Simulation summary

## La4Ca3Ba9Sb12 in R3, no. 146, temperature: 300
Boltzmann equation in PET-MAD, on a structure that the potential relaxed and DFT didn't results
share of the lattice thermal conductivity that is tunnelling between modes at 300 K by the Boltzmann equation in a learned potential: 27 %
share of the heat-carrying phonons' scattering that is by four-phonon collisions at 300 K by the Boltzmann equation in a learned potential: 10 %
free path beyond which half of the heat is carried at 300 K by the Boltzmann equation in a learned potential: 13.4 nm
lattice thermal conductivity along a at 300 K by the Boltzmann equation in a learned potential: 0.68 W/(m K)
lattice thermal conductivity along b at 300 K by the Boltzmann equation in a learned potential: 0.68 W/(m K)
lattice thermal conductivity along c at 300 K by the Boltzmann equation in a learned potential: 0.79 W/(m K)

## ZrOS (zirconium oxysulfide) in P213, no. 198, temperature: 300, grain: 20
Boltzmann equation in PET-MAD, on a structure that the potential relaxed and DFT didn't results
share of the lattice thermal conductivity that is tunnelling between modes at 300 K by the Boltzmann equation in a learned potential: 2 %
share of the heat-carrying phonons' scattering that is by four-phonon collisions at 300 K by the Boltzmann equation in a learned potential: 3 %
free path beyond which half of the heat is carried at 300 K by the Boltzmann equation in a learned potential: 30.2 nm
mean lattice thermal conductivity in grains of 20 nm at 300 K by the Boltzmann equation in a learned potential: 3.49 W/(m K)

## PbTeS3 in P212121, temperature: 300
Boltzmann equation in PET-MAD, on a structure that the potential relaxed and DFT didn't results
share of the lattice thermal conductivity that is tunnelling between modes at 300 K by the Boltzmann equation in a learned potential: 49 %
share of the heat-carrying phonons' scattering that is by four-phonon collisions at 300 K by the Boltzmann equation in a learned potential: 15 %
free path beyond which half of the heat is carried at 300 K by the Boltzmann equation in a learned potential: 2.5 nm

## PdPt2S6 in P-3m1, temperature: 300
Boltzmann equation in PET-MAD, on a structure that the potential relaxed and DFT didn't results
share of the lattice thermal conductivity that is tunnelling between modes at 300 K by the Boltzmann equation in a learned potential: 0.0 %
share of the heat-carrying phonons' scattering that is by four-phonon collisions at 300 K by the Boltzmann equation in a learned potential: 7 %
free path beyond which half of the heat is carried at 300 K by the Boltzmann equation in a learned potential: 256.5 nm

## Na2Pd2O3 in Imm2, temperature: 300
Boltzmann equation in PET-MAD, on a structure that the potential relaxed and DFT didn't results
share of the lattice thermal conductivity that is tunnelling between modes at 300 K by the Boltzmann equation in a learned potential: 2 %
share of the heat-carrying phonons' scattering that is by four-phonon collisions at 300 K by the Boltzmann equation in a learned potential: 9 %
free path beyond which half of the heat is carried at 300 K by the Boltzmann equation in a learned potential: 21.7 nm

## K4ZnBi2 in R-3m, temperature: 300
Boltzmann equation in PET-MAD, on a structure that the potential relaxed and DFT didn't results
share of the lattice thermal conductivity that is tunnelling between modes at 300 K by the Boltzmann equation in a learned potential: 12 %
share of the heat-carrying phonons' scattering that is by four-phonon collisions at 300 K by the Boltzmann equation in a learned potential: 17 %
free path beyond which half of the heat is carried at 300 K by the Boltzmann equation in a learned potential: 12.6 nm

## Ga2UO6 in P-31m, temperature: 300
Boltzmann equation in PET-OMat, on a structure that the potential relaxed and DFT didn't results
share of the lattice thermal conductivity that is tunnelling between modes at 300 K by the Boltzmann equation in a learned potential: 6 %
share of the heat-carrying phonons' scattering that is by four-phonon collisions at 300 K by the Boltzmann equation in a learned potential: 3 %
free path beyond which half of the heat is carried at 300 K by the Boltzmann equation in a learned potential: 42.2 nm

## CaLi2SiS4 in I-42m, no. 121, temperature: 300
Boltzmann equation in PET-MAD, on a structure that the potential relaxed and DFT didn't results
share of the lattice thermal conductivity that is tunnelling between modes at 300 K by the Boltzmann equation in a learned potential: 10 %
share of the heat-carrying phonons' scattering that is by four-phonon collisions at 300 K by the Boltzmann equation in a learned potential: 16 %
free path beyond which half of the heat is carried at 300 K by the Boltzmann equation in a learned potential: 10.9 nm